r2SCAN+rVV10 on rescaled rev-vdW-DF2 geometries gives Ga substituting for one Sc atom in the outermost atomic layer of Sc-terminated ScSi(010) (axes c < a < b) (remark: the same calculation in rev-vdW-DF2 missed its lab check on pure metals; run without spin, though it may be magnetic; reference state: run without spin, though it may be magnetic) an energy of segregation from the corresponding site 4.8 Å deep to this site (negative if favorable) of -0.98 eV.
HSE06 on r2SCAN geometries (VASP) gives Zr substituting for C at an intrinsic stacking fault (ISF) on (111) in C (Fd-3m, No. 227) (charge 0) (remark: not checked against measurements; a lower structure may be missing) an E<sub>seg</sub> at the site nearest the fault plane, negative for binding of -0.889 eV.
r2SCAN (VASP) predicts that N solute atom at an As lattice site, coherent TB on (111), in As1 B1 (F-43m, No. 216) (a rotation twin, charge 0) (remark: not checked against measurements) has an E<sub>seg</sub> at the site nearest the fault plane, negative for binding of 0.099 eV and an E<sub>seg</sub> at the most stable site near the fault, negative for binding of 0.003 eV.
RPBE on r2SCAN geometries gives Be on Pt's site at the intrinsic stacking fault on (111) in Pt (Fm-3m) (remark: not checked against measurements; a lower structure may be missing) an E<sub>seg</sub> at the site nearest the fault plane, negative for binding of 0.064 eV and an E<sub>seg</sub> at the most stable site near the fault, negative for binding of -0.028 eV.
HSE06 on r2SCAN geometries (VASP) gives interstitial H at the (4,1) stacking fault on the (0001) plane of C1 Si1 (P6<sub>3</sub>mc, No. 186) (4H polytype, Zhdanov numbers counted towards the Si face, charge +1) (remark: not checked against measurements; uncertain by about 0.005 eV from the potential step across the fault) a guest–fault segregation energy from the favourable side of the polar fault, lowest site near its centre, negative if bound of 0.004 eV.
PBEsol on r2SCAN geometries predicts that Ta on Ti's site at the top of the slip by 1/3[-12-10] on (10-10) in Ti (P63/mmc) (remark: not checked against measurements) has an E<sub>seg</sub> at the site nearest the fault plane, negative for binding of -0.183 eV.
BEEF-vdW on rescaled rev-vdW-DF2 geometries predicts that the (100) face of molybdenum with one nickel atom incorporated substitutionally in its first atomic layer (remark: the same calculation in rev-vdW-DF2 missed its lab check on pure metals; reference state: run without spin, though it may be magnetic) has an energy of segregation from the corresponding site 4.6 Å deep to this site (negative if favorable) of -1.66 eV.
PBEsol on rescaled r2SCAN geometries (VASP) predicts that nitrogen interstitial at a coherent twin boundary (CTB) lying on (111) in Ag (Fm-3m, No. 225) (remark: not checked against measurements) has a minimum segregation energy over the fault sites (E<sub>seg</sub> < 0 when bound) of -0.118 eV.